Computed values

[r2SCAN] orthorhombic K2Li(SCN)3 (Pna21): highest piezoelectric coupling k² for thickness-longitudinal vibration = 0.3 %, maximum longitudinal piezoelectric strain coefficient = 2.7 pC/N, e_33,max = 0.06 C/m², maximum e31,f = 0.04 C/m², maximum longitudinal piezoelectric voltage coefficient = 59.7 mV m/N, maximum piezoelectric energy-harvesting FOM (e31,f)²/(ε_0ε_r) = 0.0 GPa
[r2SCAN] monoclinic BaTaNbO6 (Pc): highest piezoelectric coupling k² for thickness-longitudinal vibration = 15.2 %, maximum longitudinal piezoelectric strain coefficient = 30.2 pC/N, e_33,max = 5.47 C/m², maximum e31,f = 2.86 C/m², maximum longitudinal piezoelectric voltage coefficient = 37.8 mV m/N, maximum piezoelectric energy-harvesting FOM (e31,f)²/(ε_0ε_r) = 15.1 GPa
[r2SCAN] cubic RbCaIrH6 (F-43m): highest piezoelectric coupling k² for thickness-longitudinal vibration = 26.4 %, e_33,max = 1.35 C/m², maximum e31,f = 2.20 C/m², maximum piezoelectric energy-harvesting FOM (e31,f)²/(ε_0ε_r) = 27.1 GPa, hydrostatic piezoelectric coefficient d_h = 0.0 pC/N, maximum thickness-shear mode (TSM) coupling k² = 70.0 %
[r2SCAN] trigonal Na2Sb(AsF6)F6 (P312): highest piezoelectric coupling k² for thickness-longitudinal vibration = 0.2 %, maximum longitudinal piezoelectric strain coefficient = 8.6 pC/N, e_33,max = 0.05 C/m², maximum e31,f = 0.21 C/m², maximum longitudinal piezoelectric voltage coefficient = 241.0 mV m/N, maximum piezoelectric energy-harvesting FOM (e31,f)²/(ε_0ε_r) = 1.3 GPa
[r2SCAN] hexagonal Sm3AuSnS7 (P63): highest piezoelectric coupling k² for thickness-longitudinal vibration = 19.3 %, maximum longitudinal piezoelectric strain coefficient = 56.1 pC/N, e_33,max = 1.47 C/m², maximum e31,f = 1.44 C/m², maximum longitudinal piezoelectric voltage coefficient = 237.0 mV m/N, maximum piezoelectric energy-harvesting FOM (e31,f)²/(ε_0ε_r) = 11.1 GPa
[r2SCAN] CaHF (F-43m): highest piezoelectric coupling k² for thickness-longitudinal vibration = 0.3 %, maximum longitudinal piezoelectric strain coefficient = 2.2 pC/N, e_33,max = 0.15 C/m², maximum e31,f = 0.16 C/m², maximum longitudinal piezoelectric voltage coefficient = 29.7 mV m/N, maximum piezoelectric energy-harvesting FOM (e31,f)²/(ε_0ε_r) = 0.3 GPa
[r2SCAN] monoclinic Na2TeO3 (Cm): highest piezoelectric coupling k² for thickness-longitudinal vibration = 41.0 %, e_33,max = 1.45 C/m², maximum e31,f = 1.48 C/m², maximum piezoelectric energy-harvesting FOM (e31,f)²/(ε_0ε_r) = 15.7 GPa, hydrostatic piezoelectric coefficient d_h = 34.5 pC/N, maximum thickness-shear mode (TSM) coupling k² = 65.5 %
[r2SCAN] monoclinic NaOH (P21): highest piezoelectric coupling k² for thickness-longitudinal vibration = 3.2 %, e_33,max = 0.40 C/m², maximum e31,f = 0.46 C/m², maximum piezoelectric energy-harvesting FOM (e31,f)²/(ε_0ε_r) = 3.4 GPa, maximum thickness-shear mode (TSM) coupling k² = 8.2 %
[r2SCAN] rhombohedral NaNbO3 (R3c): highest piezoelectric coupling k² for thickness-longitudinal vibration = 36.9 %, maximum longitudinal piezoelectric strain coefficient = 86.5 pC/N, e_33,max = 5.73 C/m², maximum e31,f = 7.41 C/m², maximum longitudinal piezoelectric voltage coefficient = 93.3 mV m/N, maximum piezoelectric energy-harvesting FOM (e31,f)²/(ε_0ε_r) = 61.6 GPa
[r2SCAN] hexagonal La3CuGeO7 (P63): highest piezoelectric coupling k² for thickness-longitudinal vibration = 2.0 %, maximum longitudinal piezoelectric strain coefficient = 11.5 pC/N, e_33,max = 0.89 C/m², maximum e31,f = 0.79 C/m², maximum longitudinal piezoelectric voltage coefficient = 46.4 mV m/N, maximum piezoelectric energy-harvesting FOM (e31,f)²/(ε_0ε_r) = 2.6 GPa
[r²SCAN+rVV10] tetragonal K2TiOF4 (P4mm): highest piezoelectric coupling k² for thickness-longitudinal vibration = 31.5 %, maximum longitudinal piezoelectric strain coefficient = 23.3 pC/N, e_33,max = 2.67 C/m², maximum e31,f = 0.49 C/m², maximum longitudinal piezoelectric voltage coefficient = 121.6 mV m/N, maximum piezoelectric energy-harvesting FOM (e31,f)²/(ε_0ε_r) = 3.8 GPa
[r2SCAN] wurtzite LiCl: highest piezoelectric coupling k² for thickness-longitudinal vibration = 8.2 %, maximum longitudinal piezoelectric strain coefficient = 18.2 pC/N, e_33,max = 0.38 C/m², maximum e31,f = 0.36 C/m², maximum longitudinal piezoelectric voltage coefficient = 354.1 mV m/N, maximum piezoelectric energy-harvesting FOM (e31,f)²/(ε_0ε_r) = 2.9 GPa
[r²SCAN+rVV10] tetragonal Ga2TeS2 (I41md): highest piezoelectric coupling k² for thickness-longitudinal vibration = 0.3 %, maximum longitudinal piezoelectric strain coefficient = 2.6 pC/N, e_33,max = 0.10 C/m², maximum longitudinal piezoelectric voltage coefficient = 39.4 mV m/N, hydrostatic piezoelectric coefficient d_h = 0.8 pC/N, largest shear component of the piezoelectric tensor d_ij = 3.5 pC/N
[r2SCAN] orthorhombic YBiF6 (Amm2): highest piezoelectric coupling k² for thickness-longitudinal vibration = 0.6 %, maximum longitudinal piezoelectric strain coefficient = 4.9 pC/N, e_33,max = 0.45 C/m², maximum e31,f = 0.48 C/m², maximum longitudinal piezoelectric voltage coefficient = 21.4 mV m/N, maximum piezoelectric energy-harvesting FOM (e31,f)²/(ε_0ε_r) = 2.1 GPa
[r²SCAN+rVV10] Li2TeO3 (Cmc21): highest piezoelectric coupling k² for thickness-longitudinal vibration = 45.7 %, maximum longitudinal piezoelectric strain coefficient = 66.0 pC/N, e_33,max = 1.51 C/m², maximum e31,f = 1.38 C/m², maximum longitudinal piezoelectric voltage coefficient = 389.9 mV m/N, maximum piezoelectric energy-harvesting FOM (e31,f)²/(ε_0ε_r) = 16.5 GPa
[r²SCAN+rVV10] rhombohedral KNaNb2O6 (R3): highest piezoelectric coupling k² for thickness-longitudinal vibration = 47.6 %, maximum longitudinal piezoelectric strain coefficient = 160.0 pC/N, e_33,max = 7.64 C/m², maximum e31,f = 11.77 C/m², maximum longitudinal piezoelectric voltage coefficient = 89.9 mV m/N, maximum piezoelectric energy-harvesting FOM (e31,f)²/(ε_0ε_r) = 98.1 GPa
[r2SCAN] Pr4O5Se (Cm): highest piezoelectric coupling k² for thickness-longitudinal vibration = 65.9 %, e_33,max = 4.31 C/m², maximum e31,f = 3.59 C/m², maximum piezoelectric energy-harvesting FOM (e31,f)²/(ε_0ε_r) = 25.7 GPa, hydrostatic piezoelectric coefficient d_h = 112.1 pC/N, maximum thickness-shear mode (TSM) coupling k² = 24.8 %
[r2SCAN] tetragonal Li2BaGeSe4 (I-42m): highest piezoelectric coupling k² for thickness-longitudinal vibration = 0.3 %, maximum longitudinal piezoelectric strain coefficient = 2.2 pC/N, e_33,max = 0.11 C/m², maximum e31,f = 0.26 C/m², maximum longitudinal piezoelectric voltage coefficient = 27.0 mV m/N, maximum piezoelectric energy-harvesting FOM (e31,f)²/(ε_0ε_r) = 0.8 GPa
[r2SCAN] orthorhombic BaGa2O3S (Imm2): highest piezoelectric coupling k² for thickness-longitudinal vibration = 0.7 %, maximum longitudinal piezoelectric strain coefficient = 3.3 pC/N, e_33,max = 0.25 C/m², maximum e31,f = 0.41 C/m², maximum longitudinal piezoelectric voltage coefficient = 45.6 mV m/N, maximum piezoelectric energy-harvesting FOM (e31,f)²/(ε_0ε_r) = 2.3 GPa
[r2SCAN] cubic Li4(BH4)(NH2)3 (I213): highest piezoelectric coupling k² for thickness-longitudinal vibration = 0.1 %, e_33,max = 0.04 C/m², maximum e31,f = 0.04 C/m², maximum piezoelectric energy-harvesting FOM (e31,f)²/(ε_0ε_r) = 0.0 GPa, hydrostatic piezoelectric coefficient d_h = 0.0 pC/N, maximum thickness-shear mode (TSM) coupling k² = 0.2 %
[r²SCAN+rVV10] rhombohedral NaGeBr3 (R3c): highest piezoelectric coupling k² for thickness-longitudinal vibration = 30.5 %, maximum longitudinal piezoelectric strain coefficient = 37.5 pC/N, e_33,max = 0.65 C/m², maximum e31,f = 0.13 C/m², maximum longitudinal piezoelectric voltage coefficient = 411.2 mV m/N, maximum piezoelectric energy-harvesting FOM (e31,f)²/(ε_0ε_r) = 0.2 GPa
[r2SCAN] tetragonal K3Ta(O2)4 (I-42m): highest piezoelectric coupling k² for thickness-longitudinal vibration = 2.9 %, e_33,max = 0.38 C/m², maximum e31,f = 0.85 C/m², hydrostatic piezoelectric coefficient d_h = 0.0 pC/N
[r2SCAN] tetragonal TaNbB2O8 (I-4m2): highest piezoelectric coupling k² for thickness-longitudinal vibration = 0.0 %, maximum longitudinal piezoelectric strain coefficient = 0.1 pC/N, e_33,max = 0.04 C/m², maximum e31,f = 0.05 C/m², maximum longitudinal piezoelectric voltage coefficient = 0.8 mV m/N, maximum piezoelectric energy-harvesting FOM (e31,f)²/(ε_0ε_r) = 0.0 GPa
[r2SCAN] monoclinic Na3Dy2(BO3)3 (C2): highest piezoelectric coupling k² for thickness-longitudinal vibration = 1.1 %, maximum longitudinal piezoelectric strain coefficient = 4.3 pC/N, e_33,max = 0.45 C/m², maximum e31,f = 0.55 C/m², maximum longitudinal piezoelectric voltage coefficient = 40.0 mV m/N, maximum piezoelectric energy-harvesting FOM (e31,f)²/(ε_0ε_r) = 2.8 GPa
[r2SCAN] hexagonal Ca2SbO3(OH)3 (P63cm): highest piezoelectric coupling k² for thickness-longitudinal vibration = 34.6 %, maximum longitudinal piezoelectric strain coefficient = 15.4 pC/N, e_33,max = 2.09 C/m², maximum e31,f = 0.24 C/m², maximum longitudinal piezoelectric voltage coefficient = 162.2 mV m/N, maximum piezoelectric energy-harvesting FOM (e31,f)²/(ε_0ε_r) = 0.6 GPa
[r2SCAN] ZnO: highest piezoelectric coupling k² for thickness-longitudinal vibration = 8.0 %, maximum longitudinal piezoelectric strain coefficient = 11.9 pC/N, e_33,max = 1.29 C/m², maximum e31,f = 1.31 C/m², maximum longitudinal piezoelectric voltage coefficient = 109.8 mV m/N, maximum piezoelectric energy-harvesting FOM (e31,f)²/(ε_0ε_r) = 18.5 GPa
[r2SCAN] H2O (I41md): highest piezoelectric coupling k² for thickness-longitudinal vibration = 41.1 %, maximum longitudinal piezoelectric strain coefficient = 24.6 pC/N, e_33,max = 0.48 C/m², maximum longitudinal piezoelectric voltage coefficient = 821.0 mV m/N, hydrostatic piezoelectric coefficient d_h = 26.4 pC/N, largest shear component of the piezoelectric tensor d_ij = 17.4 pC/N
[r2SCAN] orthorhombic CsNa2Li2Cl5 (Amm2): highest piezoelectric coupling k² for thickness-longitudinal vibration = 19.3 %, maximum longitudinal piezoelectric strain coefficient = 37.4 pC/N, e_33,max = 0.61 C/m², maximum e31,f = 0.42 C/m², maximum longitudinal piezoelectric voltage coefficient = 439.1 mV m/N, maximum piezoelectric energy-harvesting FOM (e31,f)²/(ε_0ε_r) = 2.4 GPa
[r2SCAN] orthorhombic Na2HPO4 (Pmn21): highest piezoelectric coupling k² for thickness-longitudinal vibration = 15.3 %, maximum longitudinal piezoelectric strain coefficient = 10.8 pC/N, e_33,max = 0.90 C/m², maximum e31,f = 0.36 C/m², maximum longitudinal piezoelectric voltage coefficient = 192.8 mV m/N, maximum piezoelectric energy-harvesting FOM (e31,f)²/(ε_0ε_r) = 3.3 GPa
[r²SCAN+rVV10] tetragonal Na2LiPS4 (I-42m): highest piezoelectric coupling k² for thickness-longitudinal vibration = 12.7 %, maximum longitudinal piezoelectric strain coefficient = 34.5 pC/N, e_33,max = 0.81 C/m², maximum e31,f = 1.02 C/m², maximum longitudinal piezoelectric voltage coefficient = 254.4 mV m/N, maximum piezoelectric energy-harvesting FOM (e31,f)²/(ε_0ε_r) = 9.2 GPa
[r2SCAN] tetragonal TiGeO4 (I41md): highest piezoelectric coupling k² for thickness-longitudinal vibration = 0.2 %, maximum longitudinal piezoelectric strain coefficient = 4.0 pC/N, e_33,max = 1.08 C/m², maximum e31,f = 1.63 C/m², maximum longitudinal piezoelectric voltage coefficient = 3.7 mV m/N, maximum piezoelectric energy-harvesting FOM (e31,f)²/(ε_0ε_r) = 2.1 GPa
[r2SCAN] trigonal LaYO2Se (P3m1): highest piezoelectric coupling k² for thickness-longitudinal vibration = 0.2 %, maximum longitudinal piezoelectric strain coefficient = 2.3 pC/N, e_33,max = 0.22 C/m², maximum e31,f = 0.30 C/m², maximum longitudinal piezoelectric voltage coefficient = 17.0 mV m/N, maximum piezoelectric energy-harvesting FOM (e31,f)²/(ε_0ε_r) = 0.7 GPa